First-principles data

Q: What does GGA-PBEsol give for Bi4Te (P-3m1, no. 164)?
A: The crystal density is 9.39 g/cm^3, the formation energy with respect to competing phases is 5 meV atom⁻¹ and the DOS at E_F is 0.058 per eV per atom.

Task: estimate the GGA-PBEsol result for CaCu2Au3 (P6/mmm, no. 191).
Answer: crystal density 11.66 g/cm^3 and DOS at E_F 0.39 per eV per atom

Task: estimate the r2SCAN meta-GGA result for NaPtHg (F-43m).
Answer: crystal density 10.29 g/cm^3, formation energy with respect to competing phases 283 meV atom⁻¹, cohesive energy 2.48 eV per atom and DOS at E_F 0.26 per eV per atom

Q: What does r2SCAN meta-GGA give for Fe2CoNi (Fm-3m, no. 225)?
A: The crystal density is 8.31 g/cm^3, the formation energy with respect to competing phases is 89 meV atom⁻¹, the cohesive energy is 4.74 eV per atom and the DOS at E_F is 1.28 per eV per atom.

Task: estimate the r2SCAN+rVV10 result for Ga3OCl5 (P-1, no. 2).
Answer: crystal density 2.82 g/cm^3, formation energy with respect to competing phases 42 meV atom⁻¹ and cohesive energy 3.45 eV per atom

Task: estimate the r2SCAN meta-GGA result for LiZn3 (P6_3/mmc, no. 194).
Answer: crystal density 6.12 g/cm^3, formation energy with respect to competing phases 8 meV atom⁻¹, cohesive energy 1.66 eV per atom and DOS at E_F 0.22 per eV per atom

As measured, Sb2Te3 (tetradymite, R-3m) has a density of 6.44 g/cm³.
Task: estimate the rev-vdW-DF2 result for Sb2Te3 (C2/m, no. 12).
Answer: crystal density 6.40 g/cm^3, formation energy with respect to competing phases 42 meV atom⁻¹ and DOS at E_F 0.01 per eV per atom

Task: estimate the r2SCAN+rVV10 result for ZnIn2Ga2As4Te (P1, no. 1).
Answer: crystal density 5.55 g/cm^3, formation energy with respect to competing phases 35 meV atom⁻¹ and cohesive energy 3.17 eV per atom

Measurements on BaIrO3 (5H, C2/m) find a density of 9.08 g/cm³ (crystallographic density).
Q: What does r2SCAN meta-GGA give for monoclinic BaIrO3 (C2/m)?
A: The crystal density is 8.94 g/cm^3, the formation energy with respect to competing phases is 11 meV atom⁻¹, the cohesive energy is 5.35 eV per atom and the DOS at E_F is 0.31 per eV per atom.

Task: estimate the r2SCAN meta-GGA result for Ca4YScN4 (P2/m, no. 10).
Answer: crystal density 3.07 g/cm^3, formation energy with respect to competing phases 64 meV atom⁻¹, cohesive energy 4.87 eV per atom and DOS at E_F 0.14 per eV per atom

Q: What does r2SCAN+U give for Fe3Ge2O8 (C2/m, no. 12)?
A: The crystal density is 4.82 g/cm^3 and the formation energy with respect to competing phases is 64 meV atom⁻¹.

Experimentally, Mo2B (I4/mcm) has a density of 9.31 g/cm³ (X-ray density).
Task: estimate the r2SCAN meta-GGA result for Mo2B (Fddd).
Answer: crystal density 9.23 g/cm^3, formation energy with respect to competing phases 31 meV atom⁻¹, cohesive energy 6.12 eV per atom and DOS at E_F 0.60 per eV per atom